DFT results

CaHf2Ir2 (I4/mmm)
functional: DFT-r2SCAN
N(E) within ~0.4 eV of EF: 0.580 states/eV per atom

LaPt4Ge12 (Im-3), neutral H interstitial, 34-atom cell
functional: vdW-DF3-opt2
N(E) within ~0.4 eV of EF: 0.442 states/eV per atom

Ti6W3Co2Ni (Cmmm)
functional: vdW-DF2
remark: doubtful: the cells may be in different spin or electronic states, so their differences needn't come from the stated change
N(E) within ~0.4 eV of EF: 0.996 states/eV per atom
Hill-averaged shear modulus GH: 50.62 GPa
VRH-averaged elastic modulus E: 137.3 GPa

TaNbMoP3 (P3m1)
functional: DFT-HSE06
N(E) within ~0.4 eV of EF: 0.290 states/eV per atom

NiAs-type IrSn (P63/mmc), Zr substituting for Sn, 6.25% Zr
functional: DFT-r2SCAN
N(E) within ~0.4 eV of EF: 0.421 states/eV per atom

Rh2NiAl3 (P2/m)
functional: DFT-r2SCAN
remark: doubtful: the cells may differ in a second way, such as a distortion that only some of them made, so their differences needn't come from the stated change
N(E) within ~0.4 eV of EF: 0.357 states/eV per atom

YbNi2Sn (No. 221)
functional: DFT-r2SCAN
remark: doubtful: the average over energy may be far from the value at the Fermi level itself, and can even change the other way
N(E) within ~0.4 eV of EF: 3.543 states/eV per atom

ScCo4Au (No. 216)
functional: DFT-PBEsol
N(E) within ~0.4 eV of EF: 1.235 states/eV per atom
spin polarization near the Fermi level: -71.44 %
maximum site-projected spin moment: 1.472 μB

Sr2Pd3AuGa4 (No. 115), zinc on the gallium site (site 1 of 3), site fraction 1/16
functional: DFT-PBEsol
N(E) within ~0.4 eV of EF: 0.501 states/eV per atom

Ca2RhNiGe2 (No. 115), neutral calcium vacancy, 24 atoms per supercell
functional: DFT-PBEsol
N(E) within ~0.4 eV of EF: 0.729 states/eV per atom

TaIr (No. 51), platinum on the tantalum site (site 2 of 2), site fraction 1/12
functional: DFT-PBEsol
N(E) within ~0.4 eV of EF: 0.690 states/eV per atom

MnAu5Zn2 (Pbam), neutral Mn vacancy, 32-atom cell
functional: DFT-r2SCAN
N(E) within ~0.4 eV of EF: 0.311 states/eV per atom
spin polarization near the Fermi level: -7.41 %
total magnetic moment per cell: 13 μB
maximum site-projected spin moment: 4.258 μB

Ba2Mg17 (No. 166), neutral barium vacancy, 38 atoms per supercell
functional: DFT-r2SCAN
N(E) within ~0.4 eV of EF: 0.483 states/eV per atom

GdIrIn (No. 157), palladium on the iridium site (next to 6 Gd and 3 In), site fraction 1/9
functional: DFT-HSE06
N(E) within ~0.4 eV of EF: 0.522 states/eV per atom
spin polarization near the Fermi level: 10.69 %
total magnetic moment per cell: 64.76 μB
maximum site-projected spin moment: 7.128 μB

ZrNb3N4 (No. 187), neutral niobium vacancy (site 1 of 2), 32 atoms per supercell
functional: r2SCAN+SOC
N(E) within ~0.4 eV of EF: 0.293 states/eV per atom

PdNiSb (No. 216), silicon on the antimony site, site fraction 1/8
functional: DFT-r2SCAN
N(E) within ~0.4 eV of EF: 0.635 states/eV per atom

YAg6Al4 (P-6m2)
functional: DFT-HSE06
N(E) within ~0.4 eV of EF: 0.294 states/eV per atom

Ag5In (R32)
functional: DFT (LDA)
N(E) within ~0.4 eV of EF: 0.266 states/eV per atom

Y3Ru2Al9 (No. 71), germanium on the aluminum site (8-fold site), site fraction 1/18
functional: DFT-PBEsol
N(E) within ~0.4 eV of EF: 0.397 states/eV per atom

BaAgAlGe2 (I-4m2)
functional: DFT (LDA)
N(E) within ~0.4 eV of EF: 0.366 states/eV per atom

ScTi2Ru3 (No. 123)
functional: DFT-HSE06
N(E) within ~0.4 eV of EF: 0.286 states/eV per atom

Zr2Si (No. 140), nickel on the zirconium site, site fraction 1/16
functional: r2SCAN+rVV10
N(E) within ~0.4 eV of EF: 0.620 states/eV per atom

W6SeS3 (No. 38)
functional: optB88-vdW
N(E) within ~0.4 eV of EF: 0.732 states/eV per atom

B2 VRu, lead on the vanadium site, site fraction 1/16
functional: DFT-r2SCAN
N(E) within ~0.4 eV of EF: 1.375 states/eV per atom

La2PTe (R-3m), Se substituting for Te, 1 in 7
functional: DFT-PBEsol
N(E) within ~0.4 eV of EF: 0.415 states/eV per atom

Zn3GaO4 (No. 121), neutral gallium vacancy, 32 atoms per supercell
functional: DFT-PBEsol
N(E) within ~0.4 eV of EF: 0.049 states/eV per atom

Pd2CoNi3Sn8 (No. 1)
functional: DFT-PBEsol
N(E) within ~0.4 eV of EF: 0.473 states/eV per atom
Hill-averaged shear modulus GH: 48.09 GPa
VRH-averaged elastic modulus E: 126.7 GPa
highest Gamma-point phonon wavenumber of the calculated cell: 224.8 cm⁻¹
E_mix (ref. PdNi2Sn4 and PdCo2Sn4, both C2/m): 0.010 meV per atom
Poisson's ratio (Voigt–Reuss–Hill average): 0.317

ZrGe (No. 62)
functional: r2SCAN+D3(BJ)
N(E) within ~0.4 eV of EF: 0.291 states/eV per atom

ScTaRuIr (No. 216), neutral scandium vacancy, 32 atoms per supercell
functional: DFT (LDA)
N(E) within ~0.4 eV of EF: 0.774 states/eV per atom

Ta3Nb2TiC6 (No. 2), silicon on the carbon site (next to 2 Nb, 3 Ta and 1 Ti), site fraction 1/12
functional: r2SCAN+SOC
N(E) within ~0.4 eV of EF: 0.324 states/eV per atom

Fe2Co5Ge (No. 55)
functional: HISS
N(E) within ~0.4 eV of EF: 0.196 states/eV per atom
spin polarization near the Fermi level: -10.27 %
maximum site-projected spin moment: 3.320 μB

V4AgTe8 (No. 119)
functional: DFT-HSE06
N(E) within ~0.4 eV of EF: 0.246 states/eV per atom
spin polarization near the Fermi level: -18.76 %
maximum site-projected spin moment: 2.048 μB